First-principles data

SnSi3Ge4 (Cm, monoclinic), neutral vacancy on the Ge sublattice (site 6 of 8), relative to the pure elements, supercell of 48 atoms | PBE | defect formation enthalpy ΔHf 2.42 eV
rutile SnO2 (P42/mnm, tetragonal), neutral vacancy on the Sn sublattice, supercell of 24 atoms, under tin-rich conditions | PET-OMat-S (machine-learned potential) | defect formation enthalpy ΔHf 11.68 eV
SnGeSi2O8 (C2, monoclinic), neutral vacancy on the O sublattice (site 3 of 4), relative to the pure elements, supercell of 24 atoms | r²SCAN+rVV10 | defect formation enthalpy ΔHf 3.84 eV
Ge5Si2C (P3m1), neutral C-on-Si antisite (next to 4 Ge), under -0.5% of biaxial strain in the (0001) plane (on the ordered crystal's own axes), 32-atom cell, from the pure elements | PET-OMAD-S (machine-learned potential) | defect formation enthalpy ΔHf 1.58 eV
InTe (P-6m2, hexagonal), neutral vacancy on the Te sublattice (site 2 of 2), supercell of 32 atoms, under tellurium-rich conditions | rev-vdW-DF2 (remark: doubtful) | defect formation enthalpy ΔHf 2.17 eV
GaIn2Al2P5 (Pm, monoclinic), neutral vacancy on the In sublattice (site 4 of 4), relative to the pure elements, supercell of 40 atoms | SevenNet-0+D3(BJ) (machine-learned potential) | defect formation enthalpy ΔHf 2.78 eV
L12 PbPt3, neutral vacancy on the Pt sublattice, supercell of 32 atoms, under lead-rich conditions | MACE-MPA-0 (machine-learned potential) | defect formation enthalpy ΔHf 0.21 eV
HfSiO4 (I-4m2, tetragonal), neutral vacancy on the O sublattice, 24-atom supercell, +1% in-plane biaxial strain, (001)-oriented in the ordered crystal's frame, pure-element reservoirs | PBE | defect formation enthalpy ΔHf 5.91 eV
AlGaAsSb (R3m, rhombohedral), neutral antisite Ga on the Al sublattice, relative to the pure elements, supercell of 28 atoms | LDA (remark: doubtful: it includes the strain energy of another functional's geometry) | defect formation enthalpy ΔHf 0.30 eV
SnSiGe2S4Se4 (Pm, monoclinic), neutral vacancy on the S sublattice (next to 1 Ge and 2 Si), relative to the pure elements, supercell of 24 atoms | LDA (remark: doubtful: it includes the strain energy of another functional's geometry) | defect formation enthalpy ΔHf 1.43 eV
GeSi3O8 (Immm, orthorhombic), neutral vacancy on the Si sublattice (site 1 of 2), relative to the pure elements, supercell of 36 atoms | MACE-MPA-0 (machine-learned potential) | defect formation enthalpy ΔHf 13.24 eV
Sn2ZrBa3O9 (P4/mmm, tetragonal), neutral Li at an interstitial site, relative to the pure elements, supercell of 30 atoms | r²SCAN | defect formation enthalpy ΔHf 1.30 eV
Zn2SSe (P-4m2, tetragonal), neutral antisite S on the Se sublattice, relative to the pure elements, supercell of 32 atoms | PBE+D2 (remark: doubtful: it includes the strain energy of another functional's geometry) | defect formation enthalpy ΔHf -0.25 eV
Al2TaTi (C2/m, monoclinic), neutral antisite Ta on the Al sublattice (next to 4 Al, 4 Ta and 4 Ti), relative to the pure elements, supercell of 36 atoms | r²SCAN | defect formation enthalpy ΔHf 0.96 eV
NbTaK2O6 (Amm2, orthorhombic), neutral vacancy on the O sublattice (site 4 of 5), relative to the pure elements, supercell of 30 atoms | WC (remark: doubtful: it includes the strain energy of another functional's geometry) | defect formation enthalpy ΔHf 5.67 eV
In2GeSiO7 (Cm), neutral O vacancy (site 4 of 5), 33-atom cell, from the pure elements | PBEsol | defect formation enthalpy ΔHf 5.20 eV
Sn4SSeTe2 (P2/m, monoclinic), neutral antisite S on the Se sublattice, 32-atom supercell, -1.5% in-plane biaxial strain, (001)-oriented in the ordered crystal's frame, pure-element reservoirs | LDA | defect formation enthalpy ΔHf -0.12 eV
CdHg3Te4 (Pmm2), neutral Cd-on-Hg antisite (site 1 of 4), 32-atom cell, from the pure elements | r²SCAN+rVV10+SOC (remark: doubtful: it includes the strain energy of another functional's geometry) | defect formation enthalpy ΔHf -0.62 eV
zinc-blende GaP (F-43m), neutral Ga-on-P antisite, 32-atom cell, Ga-rich | PBE | defect formation enthalpy ΔHf 1.80 eV
W2Nb (I4/mmm, tetragonal), neutral antisite W on the Nb sublattice, supercell of 27 atoms, under tungsten-rich conditions | PET-OMAD-S (machine-learned potential) | defect formation enthalpy ΔHf -0.04 eV
Ir3SnO8 (P2/m), neutral H interstitial, 24-atom cell, from the pure elements | PBEsol | defect formation enthalpy ΔHf -0.06 eV
SnPb5S4Se2 (P2/m), neutral Sn-on-Se antisite (site 1 of 2), 24-atom cell, from the pure elements | PBEsol | defect formation enthalpy ΔHf 2.33 eV
WNbS3Se (P3m1, trigonal), neutral antisite Se on the S sublattice (site 1 of 3), relative to the pure elements, supercell of 24 atoms | vdW-DF (remark: doubtful: it includes the strain energy of another functional's geometry) | defect formation enthalpy ΔHf 0.92 eV
NiO (R-3m, rhombohedral), neutral vacancy on the O sublattice, supercell of 28 atoms, under nickel-rich conditions | r²SCAN (remark: doubtful: it includes the strain energy of another functional's geometry) | defect formation enthalpy ΔHf 1.40 eV